α-cristobalite SiO2(101) with 4.9 single silanols per nm², reaction O-Al(NMe2)2* + NH3 → O-Al(NH2)(NMe2)* + HNMe2 (co-reactant's ligand exchange; following O-H* + Al(NMe2)3 → O-Al(NMe2)2* + HNMe2; the grafted Al is bonded to one O and one OH of the surface), 1.63 nm² cell by r2SCAN+rVV10 (remark: not checked against measurements; includes a rearrangement of the surface) → adsorption energy before reaction (negative if bound) -0.92 eV
bare GaN(10-10), etch step SF6(g) → F (on 1 Ga) + SF5 (on 1 N) (SF6 breaking its S-F bond), 0.99 nm² cell by rev-vdW-DF2//r2SCAN+rVV10 (remark: not checked against measurements) → adsorption energy before reaction (negative if bound) -0.23 eV, reaction energy (from the separated reactants to the product) -2.09 eV
chlorinated α-Al2O3(0001), with 5.1 terminal Cl and 5.1 bridging OH per nm², reaction O-H* + SiH3(NiPr2) → O-SiH3* + HNiPr2 (first ligand exchange), 1.37 nm² cell by r2SCAN+rVV10 (remark: not checked against measurements) → adsorption energy before reaction (negative if bound) -0.33 eV, reaction energy (from the separated reactants to the separated products) 0.44 eV, reaction energy (from the separated reactants to the separated products, at the best site found) 0.24 eV
hydroxylated m-HfO₂(1̄11) with 2.3 terminal and 2.3 bridging OH per nm², reaction O-H* + SnBr4 → O-SnBr3* + HBr (first ligand exchange), 1.31 nm² supercell by RPBE//r2SCAN+rVV10 (remark: not checked against measurements) → adsorption energy before reaction (negative if bound) 0.08 eV, reaction energy (from the separated reactants to the separated products) 1.16 eV, reaction energy (from the separated reactants to the separated products, at the best site found) 0.81 eV, reaction energy (from the separated reactants to the adsorbed products, before desorption) 1.15 eV, desorption energy of the gaseous product 0.01 eV